Calculated properties

Mg3TeSe2 (No. 71) | DFT-HSE06 | calculated energy band gap: 1.5 eV
Lu2Re2C3 (No. 12) | DFT-r2SCAN | electronic density of states near the Fermi level (within about 0.2 eV): 0.308 states/eV per atom
LuHBrI (No. 164), P-3m1 ordering, 10% unlike pairs | HSE06+D3 | calculated energy band gap: 4.2 eV
zinc polonide (ZnPo) (No. 186), (0001) in-plane biaxial strain of +3% | BLYP | strain energy: 11.60 meV per atom | ⟨σ∥⟩ (tension positive): 1.722 GPa
copper(III) fluoride (CuF3) (No. 12) | DFT-r2SCAN | largest on-site spin moment: 1.153 Bohr magnetons
Hf2Sn3Te10 (No. 164), (0001) in-plane biaxial strain of +2% | rev-vdW-DF2 | cell volume per atom: 32 Å³ per atom
FeMnPtPd2Ni3 (No. 6) | DFT-HSE06 (remark: doubtful: the cell isn't fully relaxed) | total magnetic moment per atom: 1.4 Bohr magnetons per atom
K2CdTiO4 (No. 82) | DFT-HSE06 (remark: doubtful: it relaxed to a cell whose proportions differ from the given one's by over 8%) | compression modulus: 48 GPa
KSbTe2 (R3m) | DFT-r2SCAN | wavenumber of the lowest-lying optical phonon at the Brillouin zone centre (negative if imaginary): 61.46 cm⁻¹
MgBeSi2P4 (No. 82) | DFT-HSE06 | calculated Eg^dir: 1.976 eV | orientationally averaged effective hole mass (harmonic average): 0.395 m0
SnAu2SbBi2 (No. 8) | BEEF-vdW | cell volume per atom: 29 Å³ per atom
MgFeO2 (No. 47) | DFT-r2SCAN | electronic density of states near the Fermi level (within about 0.4 eV): 0.423 states/eV per atom | largest on-site spin moment: 3.514 Bohr magnetons
BaScAgTe3 (No. 63) | PET-OMAD-S (machine-learned potential) | compression modulus: 39 GPa
CaLa2O4 (Fd-3m) | DFT-r2SCAN | cell volume per atom: 19 Å³ per atom
Ga3Al4As6Sb (No. 44) | GFN1-xTB (tight binding) | cell volume per atom: 23 Å³ per atom
CsSnI2Br (Pmmm) | PET-MAD-S 1.6 (machine-learned potential) | VRH shear modulus G: 5.49 GPa | VRH Young's modulus: 14.84 GPa | Poisson's ratio (Hill): 0.352 | longitudinal sound speed in the polycrystalline material: 2.325 km s⁻¹ | transverse elastic wave velocity in the polycrystal: 1.112 km s⁻¹ | Debye temperature from elastic wave velocities: 105.6 K